Computed values

## clean RuAl(110), surface Ru atom (bonded to 6 Al and 4 Ru, and to Cl of the adsorbate; 0.1 Å above the adsorbate-free surface's top heavy atom) beside intact adsorbed SiMe3Cl, coverage 1.00 per nm²
RPBE ΔSCF on r2SCAN+rVV10 geometries results
remark: its lab check passed, but had no case like this; its calibration, in a metal, may not carry over; at best metastable, as a reacted form is lower
Ru 3d5/2 core-level binding energy relative to EF (calibrated against one experimental peak): 278.74 eV